An O atom (in C6H16O4V; bonded to H and V; accepting 2 H bonds from O, donating an H bond to O; one of 2 alike) of the adsorbed product of the step O-VO(OiPr)2* + H2O → O-V(OH)2(OiPr)2* (earlier: VO(OiPr)3 binds at O-H and loses OiPr as iPrOH) on α-cristobalite SiO2(101) surface with 4.9 single silanol groups per nm² (surface concentration Γ = 0.61 nm⁻²) was studied in PBEsol ΔSCF on r2SCAN+rVV10 geometries (remark: its lab check passed, but had no case like this; the product may have lower forms), where its O 1s binding energy (referenced to the vacuum level of the adsorbate-free surface, calibrated to one measured line) equals 537.19 eV and its O 1s BE shift from the substrate signal equals -0.75 eV.